DFT results

| Formula | Case | Functional | Remark | Quadrupole coupling eQVzz/h of ⁹¹Zr [MHz] | Field-gradient asymmetry η | Net spin on the atom (in its Voronoi cell) [electrons] | Net s spin on the atom (in its PAW sphere) [electrons] | Net p spin on the atom (in its PAW sphere) [electrons] | Net d spin on the atom (in its PAW sphere) [electrons] |
|---|---|---|---|---|---|---|---|---|---|
| monoclinic ZrO$_{2}$ | fluorine at an interstitial site paired with an aluminum-on-zirconium substitution, charge -1, spin 1/2, about C1 symmetry, nucleus: Zr with 8 O at 2.05 to 2.36 Å, 2.23 Å from the atom with the most spin | HSE | this charge is never the stable one | 24.6 | 0.66 | -0.015 | -0.003 | -0.001 | -0.011 |